Computed values

theta-Al2O3 [C2/m], vacancy of Al next to interstitial H, charge +1, spin 3/2, on the Al site with 4 O at a mean 1.77 Å, about Cs symmetry, nucleus: Al with 6 O at 1.85 to 2.01 Å, 1.91 Å from the atom with the most spin, mean of 2 alike | DD-PBE0 on HSE06 geometries | ²⁷Al quadrupolar coupling constant: 3.48 MHz | local spin population from Voronoi analysis: -0.006 electrons
wurtzite AlN [P63mc], Li on Al's site next to Sc on Al's site, charge +1, spin 3/2, about Cs symmetry, nucleus: Al with 4 N at 1.85 to 1.91 Å, 1.91 Å from the atom with the most spin, mean of 2 alike | HSE | ²⁷Al quadrupolar coupling constant: 5.05 MHz | quadrupolar asymmetry parameter ηQ: 0.61 | local spin population from Voronoi analysis: -0.003 electrons | integrated s spin density inside the atomic PAW sphere: -0.003 electrons | Np↑ − Np↓ in the atom's PAW sphere: -0.004 electrons | d contribution to the site's PAW-sphere spin magnetisation: 0.004 electrons